Simulation summary

Q: What does r2SCAN on HSE06 geometries give for a Ba_Hf-N_O pair in monoclinic hafnium oxide (P2_1/c) (charge +2, spin 1/2, on the O site with 3 Hf at a mean 2.08 Å, about C1 symmetry, nucleus: Hf with 6 O at 2.00 to 2.22 Å, 3.26 Å from the atom with the most spin)?
A: The spin-up minus spin-down electron count in the atom's Voronoi cell is 0.007 electrons.